According to SOGGA, a tetragonal F2OSb2Sr2Zr2(100) slab (I4/mmm) (8.6 Å thick layer) has a density of states within about 0.2 eV of the Fermi level of 0.357 states/eV per atom.